## pre-reaction complex of the gas-phase ligand exchange SiF(CH₃)₃ + Al(CH₃)₃ → Si(CH₃)₄ + Al(CH₃)₂F, singlet
r²SCAN-D4//ωB97X-D3(BJ) results
remark: not checked against measurements
enthalpy at 298 K relative to the separated reactants: -51.6 kJ/mol